Computed values

| Crystal | Case | Theory | Remark | Result |
|---|---|---|---|---|
| clean W(110) | S atom (bonded to 4 W of the surface) of reacted SOCl2 (split into S (on W), O (on W) and 2 × Cl (on W)), θ = 0.88 nm⁻² | PBEsol ΔSCF on r²SCAN+rVV10 geometries | not checked against measurements; other products may be lower | core-level S 2p3/2 binding-energy shift (relative to S bonded to O and 2 Cl in gaseous SOCl2, after adding the adsorbate-free surface's work function) -7.15 eV |
| Ru(0001), with a full layer of H in fcc hollows | S atom (bonded to 2 O, and to 2 Ru of the surface) of intact adsorbed SO2, coverage 0.99 per nm² | PBEsol ΔSCF on r²SCAN+rVV10 geometries | not checked against measurements; a bond of the surface opens | core-level S 2p3/2 binding-energy shift (relative to S bonded to 2 O in gaseous SO2, after adding the adsorbate-free surface's work function) -4.59 eV |
| clean Cu(111) | S atom (bonded to 4 F, and to Cu of the surface) of intact adsorbed SF4, θ = 1.14 nm⁻² | PBEsol ΔSCF on r²SCAN+rVV10 geometries | not checked against measurements | core-level S 2p3/2 binding-energy shift (relative to S bonded to 4 F in gaseous SF4, after adding the adsorbate-free surface's work function) -4.45 eV |
| ZrO2(-111) (monoclinic, hydroxylated, bridging OH at 4.5 nm⁻²) | S atom (bonded to H and C, and to Zr of the surface; donating an H bond to O) of intact adsorbed BuSH, θ = 0.75 nm⁻² | PBEsol ΔSCF on r²SCAN+rVV10 geometries | not checked against measurements; at best metastable, as a reacted form is lower; a bond of the surface opens | core-level S 2p3/2 binding-energy shift (relative to S bonded to H and C in gaseous BuSH) -1.49 eV |
| bare Al(111) | S atom (in F3S, which has no bond to the surface; bonded to 3 F) of reacted SF6 (split into F3S (with no bond to the surface) and 3 × F (on Al)), coverage 0.91 per nm² | RPBE ΔSCF on r²SCAN+rVV10 geometries | not checked against measurements; other products may be lower; a charge-transfer final state, so the main line may lie higher | core-level S 2p3/2 binding-energy shift (relative to S bonded to 6 F in gaseous SF6, after adding the adsorbate-free surface's work function) -9.22 eV |
| gaseous methanethiol (MeSH) | S atom (bonded to H and C), isolated molecule | all-electron r²SCAN ΔSCF on r²SCAN+rVV10 geometries | - | core-level S 2p3/2 binding-energy shift (relative to S bonded to 2 H in gaseous H2S) -0.74 eV |